First-principles data

RhV$_3$S$_6$ (P$\bar{1}$, no. 2) / r2SCAN+U and PBEsol+U / maximum polar LO phonon wavenumber 371 cm⁻¹